Computed values

HZO (HfZrO4) (space group Pc), complex of an Y-for-Zr substitution and an Al-for-Hf substitution, polar orthorhombic phase, Hf and Zr in alternate (001) planes, charge -1, spin 1/2, about C1 symmetry, nucleus: Hf with 7 O at 2.03 to 2.28 Å, 4.63 Å from the atom with the most spin
functional: HSE06
remark: this charge is never the stable one
Voronoi spin population of the atom: 0.001 electrons

rutile tin dioxide (space group P4_2/mnm), complex of a Zn-for-Sn substitution and a Ta-for-Sn substitution, charge 0, spin 1/2, about Cs symmetry, nucleus: Sn with 6 O at 2.03 to 2.09 Å, 4.82 Å from the atom with the most spin, mean of 2 alike
functional: HSE06
Voronoi spin population of the atom: 0.000 electrons

4H-SiC (space group P63mc), Cl on C's site next to P on C's site, 4H polytype, charge -1, spin 1/2, on the hexagonal site of C and the quasi-cubic site of C, about C1 symmetry, nucleus: C with 4 Si at 1.83 to 1.89 Å, 1.83 Å from the atom with the most spin
functional: r2SCAN on HSE06 geometries
remark: probably depends on the cell's size
Voronoi spin population of the atom: 0.028 electrons

HfO2 (space group Pca21), Ti on Hf's site, charge +2, spin 1, about C1 symmetry, nucleus: Ti with 7 O at 1.91 to 2.25 Å, part of the defect, 2.25 Å from the atom with the most spin
functional: DD-PBE0 on HSE06 geometries
remark: a lower, rearranged state exists; the electron may be partly the host's own
Voronoi spin population of the atom: -0.055 electrons

corundum (alumina), complex of an Y-for-Al substitution and a Cl-for-O substitution, charge +2, spin 1/2, about C1 symmetry, nucleus: Y with 9 O at 2.07 to 3.01 Å and 1 Cl at 2.55 Å, part of the defect, 4.1 Å from the atom with the most spin
functional: DD-PBE0 on HSE06 geometries
Voronoi spin population of the atom: 0.008 electrons

baddeleyite (zirconia), complex of a La-for-Zr substitution and a Hf-for-Zr substitution, charge 0, spin 1/2, about C1 symmetry, nucleus: Hf with 7 O at 2.02 to 2.50 Å, part of the defect, 2.04 Å from the atom with the most spin
functional: PBEsol on HSE06 geometries
remark: a lower, rearranged state exists
Voronoi spin population of the atom: -0.009 electrons

α-quartz silica (space group P3_221), complex of a Zr-for-Si substitution and an Al-for-Si substitution, charge 0, spin 1/2, about C1 symmetry, nucleus: Si with 4 O at 1.60 to 1.62 Å, 3.46 Å from the atom with the most spin
functional: PBEsol on HSE06 geometries
remark: HSE06, which gave the structure, may spread the hole too far
Voronoi spin population of the atom: 0.000 electrons

diamond cubic Si (space group Fd-3m), Pt on Si's site next to Zn on Si's site, charge -1, spin 1/2, about Cs symmetry, nucleus: Pt with 3 Si at 2.32 to 2.34 Å and 1 Zn at 2.54 Å, part of the defect and with the most spin
functional: DD-PBE0 on HSE06 geometries
remark: sensitive to the k-mesh
Voronoi spin population of the atom: 0.205 electrons

wurtzite aluminum nitride, Sb-for-N substitution, charge -1, spin 1/2, about Cs symmetry, nucleus: Sb with 4 Al at 2.36 to 2.41 Å, part of the defect, 2.41 Å from the atom with the most spin
functional: HSE06
Voronoi spin population of the atom: 0.000 electrons

diamond-cubic germanium (space group Fd-3m), W on a lattice site, at the measured lattice, charge -1, spin 1/2, about D2d symmetry, nucleus: Ge with 4 Ge at 2.45 Å, 6.18 Å from the atom with the most spin, mean of 8 alike
functional: PBEsol on HSE06 geometries
Voronoi spin population of the atom: 0.000 electrons

carbon (C) (space group Fd-3m), complex of H at an interstitial site and Mg on a lattice site, charge 0, spin 1/2, about Cs symmetry, nucleus: C with 3 C at 1.46 to 1.53 Å and 1 Mg at 1.80 Å, with the most spin, mean of 2 alike
functional: r2SCAN on HSE06 geometries
Voronoi spin population of the atom: 0.297 electrons

rutile titanium dioxide, Os-for-Ti substitution, charge +3, spin 1/2, about D2h symmetry, nucleus: Ti with 6 O at 1.85 to 2.07 Å, 3.07 Å from the atom with the most spin, mean of 2 alike
functional: HSE06
Voronoi spin population of the atom: 0.010 electrons
integrated s spin density inside the atomic PAW sphere: 0.003 electrons
l = 1 component of the spin population in the atom's PAW sphere: 0.005 electrons
integrated d spin density inside the atomic PAW sphere: 0.004 electrons